First-principles data

TiAlN₂ (space group I4₁/amd, #141), fluorine in an interstitial position, most stable site, F takes a site of N and pushes that atom out, F next to 2 Al and 3 Ti and 1 N, host N displaced off the lattice sites | r2SCAN meta-GGA | shortest fluorine-aluminum distance 1.91 Å | shortest fluorine-titanium distance 2.21 Å | shortest fluorine-nitrogen distance 2.29 Å | d(F–V_N) with the vacancy at the nearest ideal N site 0.40 Å